| Compound | System | Functional | Remark | Result |
|---|---|---|---|---|
| freestanding (001)-oriented tetragonal HfO2 (P42/nmc) thin film with a thickness of 3 cation layers | Miller indices referred to a 3.6 × 3.6 × 5.2 Å cell, clean surface, symmetry-constrained | r²SCAN+rVV10 | not checked against measurements; keeps its phase only while its symmetry is held; the k-mesh can miss a band edge | ionisation energy (mean of both faces) 7.69 eV; E_vac − E_CBM averaged over both faces 3.38 eV; calculated bandgap energy (counting any surface states) 4.30 eV |
| a free-standing (101) film of 8 cation layers cut from polar orthorhombic (Pca21) Hf0.5Zr0.5O2 | polar axis c, Hf and Zr in alternate planes, with 2 × (OH⁻ added on the positive face and H⁺ added on the negative face) per 37 Å² cell | one-shot HSE06 on r²SCAN+rVV10 orbitals and geometries | this method missed its lab check; it may have no barrier to the lower form; sensitive to the arrangement of H; only metastable; the k-mesh can miss a band edge | ionisation potential from the bulk valence band maximum at the positively polarised face 6.61 eV; bulk-referenced IP on the negative side of the polarization 6.04 eV |
| freestanding ZrO2 membrane with (111) faces and 8 cation layers, derived from the polar oIII polymorph (Pca2_1) | polar c axis, bare surfaces | one-shot HSE06 on r²SCAN+rVV10 orbitals and geometries | not checked against measurements; the k-mesh can miss a band edge | ionization energy I at the face with positive polarization charge 5.36 eV; ionisation potential at the negatively polarised face 7.91 eV; EA of the positively polarized surface 2.38 eV; electron affinity (negative polarization face) 4.93 eV; calculated bandgap energy (counting any surface states) 2.98 eV |